First-principles data

## orthorhombic EuRhIn2 [Cmcm], (010) slab
RPBE results
E_ads of CH3 (RPBE): 0.84 eV
ΔE_C (RPBE): 3.31 eV
RPBE-calculated ΔE_ads(C) − ΔE_ads(CH3): 2.47 eV

## ThCr2Si2-type SmCo2P2, (001) slab
RPBE results
E_ads of CH3 (RPBE): 0.26 eV
ΔE_C (RPBE): 3.11 eV
RPBE-calculated ΔE_ads(C) − ΔE_ads(CH3): 2.85 eV